{"compound": "HfW7O24", "space_group": "P-1", "method": "r2SCAN+U", "remark": "the magnetic order is undecided", "largest atomic moment [μB]": 0.64, "magnetisation [T]": 0.05, "lead of parallel spins over the best other order [meV per magnetic atom]": 0.0}
{"compound": "hexagonal La2AgPO2", "space_group": "P6_3/mmc", "method": "r²SCAN", "bulk modulus [GPa]": 102}